Computed values

We ran SevenNet-0 (machine-learned potential) on cubic BaSiF6 in Fm-3m and found that its compression modulus is 39 GPa. We ran DFT (r2SCAN) on MgCdO2 in Pmmn (remark: without LO-TO splitting) and found that its maximum zone-center phonon frequency (no LO-TO splitting) is 525 cm⁻¹. When orthorhombic Hf3VN4 in Pmm2 is calculated with DFT (r2SCAN), the density ρ is 12.21 g/cc, the mean distance to the closest neighbouring atom is 2.203 Å, the cell parameter a is 3.063 Å, the b lattice parameter is 5.394 Å, the unit cell dimension c is 5.289 Å and the average distance from the V site to its 6 nearest neighbors is 2.186 Å. When InGaAlN3 in P63mc is calculated with hybrid DFT (HSE06), the calculated minimum direct band gap is 2.098 eV. When K2CaCd2Te4 in C2/m is calculated with GW (G₀W₀@r2SCAN), the calculated minimum direct band gap is 2.553 eV. When Pb5ZnS6 in P-3m1 is calculated with DFT (PBEsol) (remark: without LO-TO splitting), the maximum zone-center phonon frequency (no LO-TO splitting) is 243 cm⁻¹. We ran AM05 on tetragonal ordered Ba2Sb0.5As0.5 in P4/mmm and found that its density of states within about 0.2 eV of the Fermi energy is 0.929 states/eV per atom. We ran HSE12 on tetragonal Ag2HgGeS4 in I-42m and found that its calculated band-gap energy is 1.64 eV.